YSi2TaO8 (I-4m2), [100] axis strained uniaxially by +2% | SevenNet-l3i5 (machine-learned potential) | average volume per atom 11.5 Å3/atom
MgZnSe2 (P3m1) | GGA-PBE | formation energy per atom -0.97 eV/atom
Al2NP (P-4m2) | DFT-LDA | Hill-averaged shear modulus GH 67.81 GPa | Young's modulus (Voigt–Reuss–Hill average) 173.1 GPa | single-crystal elastic constant C11 240.9 GPa | single-crystal elastic constant C12 68.99 GPa | single-crystal elastic constant C13 100.8 GPa
HfTi2VSi8 (Pm) | PET-OMAD-S (machine-learned potential) | average volume per atom 14.1 Å3/atom
Ag9InSb2 (P-6m2) | GGA-PBE | average volume per atom 20.2 Å3/atom
Al2PAs (R3m) | PBE+D3 | average volume per atom 21.9 Å3/atom
La2RuAlO6 (I4/m) | GGA-PBEsol | net magnetic moment μ 0.10 μB/atom
Sc2Se2Te (R3m), (0001) plane strained biaxially by -1.5% | DFT-LDA | strain energy Es 3.270 meV/atom | average in-plane normal stress (+ tensile, − compressive) -1.333 GPa